| Crystal | System | Functional | Remark | E(parent bulk) − E(monoclinic P21/c bulk) [meV per cation] |
|---|---|---|---|---|
| freestanding HfO$_2$ membrane with (100) faces and 5 cation layers, derived from the cubic Fm-3m polymorph | unpassivated, symmetry enforced | LDA on r²SCAN+rVV10 geometries | not checked against measurements | 166.0 |
| freestanding ZrO$_2$ membrane with (111) faces and 4 cation layers, derived from the cubic Fm-3m polymorph | unpassivated, symmetry enforced | LDA on r²SCAN+rVV10 geometries | not checked against measurements | 94.9 |